First-principles data

Crystal	Space group	System	Functional	Remark	Result	experiment
Fe-Ir compound FeIr3	Pm-3m, #221	tin substituting for iron (SnFe), substitution level 1/8	DFT-r2SCAN	-	spin polarisation near the Fermi level 20.31 %	-
Mn-Au-Cu-Al compound MnAuCuAl	F-43m, #216	(1 1 0) facet, slab thickness = 6.5 Å	DFT-r2SCAN	doubtful	spin polarisation near the Fermi level -18.49 %	-
Hf2VPtN	P4/mmm	neutral Pt vacancy, 30-atom cell	DFT-r2SCAN	-	spin polarisation near the Fermi level -11.03 %; net spin moment of the cell 8.213 μB	-
Mn-Ni-Al compound MnNi2Al3	-	(110) thin film, roughly 8 Å in thickness, outermost Al sites occupied by Zn	DFT-PBEsol	doubtful	spin polarisation near the Fermi level -13.72 %	-
CaCuP2 (calcium copper phosphide)	-	(100) thin film, ~10 Å thick, indexed on the ordered crystal's axes, outermost Ca replaced by Y	DFT-PBEsol	-	spin polarisation near the Fermi level 5.04 %; largest spin moment on one atom 0.034 μB	-
PrMnGe	P4/nmm	(100) surface, 4.0 Å film	DFT-PBEsol	-	spin polarisation near the Fermi level 65.01 %; largest spin moment on one atom 2.746 μB	-
Hf-Au-Cu compound Hf2Au3Cu	-	(110) thin film, roughly 7 Å in thickness, outermost Au sites occupied by Hg	DFT-HSE06	doubtful: the run may have ended in a false, metastable or unconverged electronic or spin state	spin polarisation near the Fermi level -17.54 %; largest spin moment on one atom 0.481 μB	-
Cu2GeTe3	Cm	V substituting for Ge, 1 in 5	DFT-PBEsol	-	spin polarisation near the Fermi level 8.86 %; net spin moment of the cell 1.525 μB; largest spin moment on one atom 1.591 μB	-
Mn-Fe-Pt-Ni compound Mn2Fe3Pt2Ni3	P4mm, #99	(1 1 0) facet, slab thickness = 3.7 Å	HSEsol	not the ground state; doubtful	spin polarisation near the Fermi level -15.73 %	-
MnCu2Ga	Fm-3m	(110) surface, 6.2 Å film	DFT-r2SCAN	doubtful	spin polarisation near the Fermi level -7.29 %	-
MgNi2O4 (magnesium nickel oxide)	C2/m, #12	zinc substituting for nickel (ZnNi) (site 1 of 3), substitution level 1/8	vdW-DF2	-	spin polarisation near the Fermi level 79.20 %; net spin moment of the cell 5.986 μB; largest spin moment on one atom 0.766 μB	-
Nb2MoSe4Te2	P3m1	-	rVV10	-	spin polarisation near the Fermi level -5.86 %; largest spin moment on one atom 0.338 μB	-
RuPd7Pt	Imm2	-	vdW-DF2	-	spin polarisation near the Fermi level -4.35 %	-
LiTi3Co8Si4 (lithium titanium cobalt silicide)	Pm-3m, #221	-	OFR2	-	spin polarisation near the Fermi level 77.07 %; largest spin moment on one atom 0.714 μB	-
IrCo2Ga	F-43m	(110) surface, 4.1 Å film	DFT-r2SCAN	doubtful	spin polarisation near the Fermi level -29.70 %	-
uranium dibismuthide(1 0 0)	P4/nmm, #129	slab thickness = 4.4 Å	DFT-PBEsol	not the ground state	spin polarisation near the Fermi level 82.09 %; largest spin moment on one atom 1.987 μB	-
Fe-Pt-Ni compound Fe3Pt4Ni2	C2/m, #12	(1 0 0) facet, slab thickness = 7.8 Å	r²SCAN+rVV10	doubtful	spin polarisation near the Fermi level -47.25 %	-
Eu-Hg compound EuHg	Pm-3m, #221	(1 1 0) facet, slab thickness = 13.4 Å	DFT-r2SCAN	-	spin polarisation near the Fermi level 28.40 %; largest spin moment on one atom 7.024 μB	-
Mn5Si3	P63/mcm	Sb substituting for Si, 16.7% Sb	DFT-HSE06	-	spin polarisation near the Fermi level -23.54 %; largest spin moment on one atom 4.143 μB	-
EuPtGe3 (europium platinum germanide)	I4mm, #107	(1 0 0) facet, slab thickness = 8.9 Å	DFT-HSE06	-	spin polarisation near the Fermi level 11.11 %; largest spin moment on one atom 6.951 μB	-
HfTiSe3Te	P21/m	V substituting for Ti, 1 in 4	r²SCAN+D3(BJ)	-	spin polarisation near the Fermi level 38.78 %; net spin moment of the cell 1.684 μB; largest spin moment on one atom 1.728 μB	-
MnCoTe2 (manganese cobalt telluride)	P-4m2, #115	isolated sheet, 1L nanosheet	DFT-HSE06	doubtful	spin polarisation near the Fermi level 77.26 %	-
MgMoF6 (magnesium molybdenum fluoride)	R-3, #148	indium substituting for molybdenum (InMo), substitution level 1/4	TM	-	spin polarisation near the Fermi level 99.87 %; net spin moment of the cell 5 μB; largest spin moment on one atom 1.402 μB	-
Tl2VF6 (thallium vanadium fluoride)	Fm-3m, #225	neutral fluorine self-interstitial (F_i), 36-atom simulation cell	r²SCAN+rVV10	-	spin polarisation near the Fermi level 97.65 %; net spin moment of the cell 3 μB; largest spin moment on one atom 0.749 μB	-
Co-Pd-Ni compound Co5PdNi6	Cmmm, #65	(0 1 0) facet, slab thickness = 15.7 Å	DFT-HSE06	doubtful	spin polarisation near the Fermi level 7.13 %	-
EuPdGe3 (europium palladium germanide)	I4mm, #107	(1 0 0) facet, slab thickness = 8.9 Å	DFT-r2SCAN	doubtful	spin polarisation near the Fermi level 55.58 %	-
lithium iron(III) oxide	Cmcm, #63	-	DFT-PBEsol	doubtful	spin polarisation near the Fermi level 14.04 %; largest spin moment on one atom 3.630 μB	LiFeO2 (tetragonal, I41/amd): ordered moment 4.5 μB (for Fe, 77 K)
Co-Ag-Cu compound CoAg3Cu2	P3m1, #156	(11-20) facet, slab thickness = 6.8 Å	DFT-r2SCAN	doubtful	spin polarisation near the Fermi level -32.54 %	-
ZrCoC	P-62m	(10-10) surface, 5.1 Å film	r²SCAN+rVV10	doubtful	spin polarisation near the Fermi level -38.27 %	-
Mg2VO4	Fd-3m	-	DFT-r2SCAN	-	spin polarisation near the Fermi level 99.86 %; largest spin moment on one atom 0.813 μB	-
antifluorite potassium hexabromoosmate	-	neutral bromine vacancy (VBr), 36-atom simulation cell	DFT-PBEsol	-	spin polarisation near the Fermi level -55.71 %; net spin moment of the cell 7 μB; largest spin moment on one atom 1.269 μB	-
Pt-In-Fe compound Pt4In7Fe	Fd-3m, #227	large pair separation	revTPSS	doubtful	spin polarisation near the Fermi level -28.74 %	-